Calculations on the band of the Si-Si stretch of SiH2 bonded to two Si (mixed with the Si-Si stretch of SiH3 bonded to Si; one mode per cell) at the reacting site after the step Si2H6(g) → Si2H5* + H* (at an adatom and the nearest rest atom (bare Si and bare Si)) on clean Si(111)-2×2 with adatoms (1.5 nm² cell) with r²SCAN+rVV10 (remark: not checked against measurements; the product may have lower forms) yield an IR band intensity per simulation cell (electric field along the surface normal) of 0.0 km/mol.

Calculations on the band of the bend of OH bonded to three Al (the higher in wavenumber of 2 such; one mode per cell) at the reacting site before the step O-H* + HfCl4 → O-HfCl3* + HCl on amorphous Al2O3 surface with 7.2 OH groups per nm² (1.1 nm² surface cell) with rev-vdW-DF2 (remark: not checked against measurements; one small patch, and a learned potential made the glass; other bonds also changed, which the equation doesn't show) yield an IR band intensity per simulation cell (electric field along the surface normal) of 0.0 km/mol.